{"compound": "trigonal PtNa2C6N6", "space_group": "P-31m, no. 162", "method": "DFT (PBEsol)", "volume [Å3/atom]": 17.1}
{"compound": "tetragonal Co2UGe2", "space_group": "I4/mmm, no. 139", "method": "DFT (PBEsol)", "remark": "doubtful", "density of states N(E) averaged over approximately E_F ± 0.2 eV [states/eV per atom]": 1.789, "maximum site-projected spin moment [μB]": 1.520}
{"compound": "rhombohedral bismuth iron oxide", "space_group": "R3c, no. 161", "system": "-1% biaxial strain in the (11-20) plane", "measured": "unstrained BiFeO3 (perovskite, R3c): ordered moment 3.7 μB (for Fe, neutron diffraction)", "method": "HISS", "theoretical minimum direct energy gap [eV]": 4.192, "maximum site-projected spin moment [μB]": 4.141}
{"compound": "trigonal InHgTeI", "space_group": "P3m1, no. 156", "system": "+1.6% biaxial strain in the (0001) plane", "method": "optB88-vdW", "energy relative to the unstrained structure [meV/atom]": 2.447, "direction-averaged in-plane stress σ_ip (positive for tension) [GPa]": 0.608}
{"compound": "tetragonal barium zirconium oxide", "space_group": "I4/mcm, no. 140", "system": "+2.25% shear strain between [110] and [001]", "method": "PET-OMat-S (machine-learned potential)", "remark": "doubtful", "energy relative to the unstrained structure [meV/atom]": 2.023, "shear component of the stress tensor [GPa]": 1.891}
{"compound": "ZrTiFe2Ir2Al2", "space_group": "P-4m2", "method": "DFT (PBEsol)", "volume [Å3/atom]": 13.8}
{"compound": "BeCu2PbSe4", "space_group": "C2", "method": "PBEsol+D3(BJ)", "density of states N(E) averaged over approximately E_F ± 0.4 eV [states/eV per atom]": 0.404}
{"compound": "rock-salt HfN", "space_group": "Fm-3m", "measured": "bulk modulus 306 GPa (rock salt)", "method": "HSE06 hybrid DFT", "B_0 [GPa]": 287}
{"compound": "Sc6Sn2As", "space_group": "P-62m", "method": "DFT (PBEsol)", "density of states N(E) averaged over approximately E_F ± 0.2 eV [states/eV per atom]": 1.442, "G_Hill [GPa]": 43.15, "E_Hill [GPa]": 110.1, "c11 [GPa]": 147.1, "c12 [GPa]": 45.77, "c13 [GPa]": 65.90}
{"compound": "monoclinic GaIn2RbI4", "space_group": "P2/m, no. 10", "method": "r2SCAN meta-GGA", "remark": "without LO-TO splitting", "highest optical phonon frequency at Γ [cm-1]": 94}
{"compound": "IBr3", "space_group": "P-1", "method": "DFT-LDA", "hole effective mass (harmonic mean over directions) [m_0]": 2.092}
{"compound": "trigonal ZrN2O6F2", "space_group": "P-3m1, no. 164", "method": "SevenNet-0+D3(BJ) (machine-learned potential)", "E_f [eV atom⁻¹]": -1.07}